DFT results

At the r2SCAN level, the (201) surface of Na2GaAlSn4 [P21] shows a surface energy of 0.59 J/m². At the r2SCAN level, rhombohedral KNbO3 [R3m] shows a shear modulus of 41 GPa and a Young's modulus of 111 GPa. At the r2SCAN, from the Fermi surface level, RbPd<sub>2</sub>P<sub>2</sub> [Cmcm, no. 63] shows a mean plasma frequency of 3.38 eV. According to the Boltzmann equation for a metal (on r2SCAN's electron-phonon coupling, with PBEsol's spin-orbit correction), WP [I4<sub>1</sub>md, no. 109] has a mean free path of electrons at 300 K in r2SCAN, with any correction for spin-orbit coupling of 4.6 nm, a phonon-limited resistivity at 300 K in r2SCAN, with any correction for spin-orbit coupling of 32.21 μΩ cm, a resistivity at 300 K of a square wire 8 nm wide of 34.6 μΩ cm, a Drude lifetime of the electrons at 300 K in r2SCAN, with any correction for spin-orbit coupling of 8.4 fs, a ratio of the highest to the lowest resistivity by direction in r2SCAN, with any correction for spin-orbit coupling of 3.64 and a phonon-limited resistivity at 300 K along the best direction in r2SCAN, with any correction for spin-orbit coupling of 24.42 μΩ cm. At the r2SCAN level, KHfSb [P4/nmm] shows a largest atomic moment of 0.36 μB, a magnetisation of 0.00 T, a size of the spin polarisation at Fermi level of 0.00 % and a lead of parallel spins over the best other order of -20 meV per magnetic atom. At the r2SCAN level, Sc<sub>6</sub>SeS<sub>4</sub> [C2/m, no. 12] shows a width of the hyperbolic range of photon energy of 0.00 eV, a chroma C* of 12, a lightness L* of 80, a redness a* of 2, a yellowness b* of 11 and a least plasma energy over polarisations of 2.09 eV. According to perturbation theory (r2SCAN), BaCu<sub>2</sub>SiTe<sub>4</sub> [P3<sub>1</sub>21, no. 152] (temperature: 600, bands: hse06, carriers: electrons, doping: 19) has an electronic permittivity, as AMSET was given it of 9.2. At the PBEsol level, Zr<sub>3</sub>Zn [P4/mmm, no. 123] shows a net moment of 0.00 μB per atom. At the r2SCAN level, KNaGa<sub>2</sub>BiSb<sub>7</sub> [Pmn2<sub>1</sub>, no. 31] shows a bulk modulus of 23 GPa. According to r2SCAN+rVV10, Rb<sub>6</sub>PdH<sub>2</sub> [I4/mmm, no. 139] (remark: the magnetic order is undecided) has a net moment of 0.03 μB per atom. According to HSE06, ZnGaAlGeN<sub>4</sub> [I-4, no. 82] has a calculated band gap of 3.55 eV. At the HSE06 level, Zn3HfNbN5 [P21] (temperature: 300) shows a lattice thermal conductivity along c at 300 K by the Boltzmann equation in HSE06 of 13.09 W/(m K). At the r2SCAN+rVV10 level, MgSiTe5 [#82] shows a calculated Kane energy of the transition across the least direct gap of 0.69 eV. At the r2SCAN+rVV10 level, ordered In<sub>0.2</sub>Al<sub>0.8</sub>As(102) [P2<sub>1</sub>, no. 4] shows a surface energy of 0.82 J/m². At the r2SCAN level, PrNi<sub>2</sub>B<sub>2</sub>C(213) [I4/mmm, no. 139] (spin polarization neglected) shows a work function of 3.37 eV. According to r2SCAN, Sr2Nb2O7 [Cmc21] has a net moment of 0.00 μB per atom.